Formula, Space group, Case, Functional, Remark, Theoretical largest gap near E_F [eV], Theoretical HOMO-LUMO energy gap ΔE_HL [eV]
Pb7Se3Te4, Cm, "neutral Te_{Pb} defect (site 7 of 7), 42-atom cell", GGA-PBEsol, "doubtful: the moment doesn't fit the electron count, so bands are partly filled on this k-mesh", 0.256, 0.000